According to r2SCAN+rVV10, AsS2 in P21 has an average volume per atom of 22.7 Å3/atom.
According to r2SCAN+U, a random alloy of LaV0.25Cr0.75O3 in Pnma has an average volume per atom of 11.9 Å3/atom.